Simulation summary

Within r2SCAN on HSE06 geometries, Ir on Zn's site in wurtzite ZnO (P63mc) (charge 0, spin 3/2, about C3v symmetry, nucleus: Zn with 4 O at 1.96 to 1.98 Å, 3.26 Å from the atom with the most spin, mean of 6 alike) is found to have a zinc-67 nuclear quadrupole coupling constant (NQCC) of -3.12 MHz and a net spin within the atom's Voronoi cell of 0.009 electrons.